Calculated properties

We ran DFT (r2SCAN) on an O atom (neighbours Zn at 1.95 Å (which has 3 O), Zn at 1.95 Å (4 O), In at 2.08 Å (5 O); 3.38 Å from the defect) at an O vacancy (charge 0; the missing O was bonded to 1 In, 1 Ga and 2 Zn; nearest metals In at 1.9 Å, Zn at 2.0 Å, Zn at 2.2 Å, Ga at 2.3 Å and Zn at 3.6 Å) in a-InGaZnO4 at a low density of 5.53 g/cm³ (remark: such values missed their lab check; a learned potential made the glass) and found that its quadrupole coupling C_Q of ¹⁷O is 4.06 MHz and its field-gradient asymmetry η is 0.54.